DFT results

optB88-vdW//rev-vdW-DF2 predicts that the dissociation of adsorbed SiH3Cl into adsorbed SiH2Cl and H on Ni/Si-terminated NiSi(111) with 6.9 preadsorbed Cl atoms per nm² (1.16 nm² surface supercell) (remark: the same calculation in rev-vdW-DF2 missed its lab check on clean surfaces' barriers; the layer rearranges into a higher form than its reference, and a lower one may exist) has a reverse activation energy relative to the separately adsorbed products of 0.63 eV.

B3LYP-D4/C-PCM with 12 explicit outer waters predicts that the dication [Hf(C3H4O3)(H2O)6]²⁺ in water (dodecahedral, singlet, ligand bound by 1 alcohol O and 1 carboxyl O; ligand, in any protonation state: L-lactate) has an average bond distance between Hf and the ligand's alcohol O of 2.069 angstrom, an average distance from hafnium to the coordinated carboxyl oxygen of 2.169 angstrom, an average Hf–OH₂ bond length of 2.268 angstrom, a number of solute–H···OH₂ hydrogen bonds to the outer waters of 11 and a number of H-bonds accepted by the solute from the outer waters of 2.